{"formula": "NbAlO4", "sg": "F-43m", "xc": "r2SCAN", "mean electron mass [electron masses]": 2.39}
{"formula": "CuBiO2", "sg": "P63/mmc", "xc": "HLE16", "mean electron mass [electron masses]": 0.62}
{"formula": "YLuLi2Se4", "sg": "P2/m", "xc": "WC", "remark": "doubtful", "mean electron mass [electron masses]": 0.42}
{"formula": "HgRuSrH6", "sg": "R3m", "xc": "OFR2", "remark": "doubtful", "mean electron mass [electron masses]": 1.99}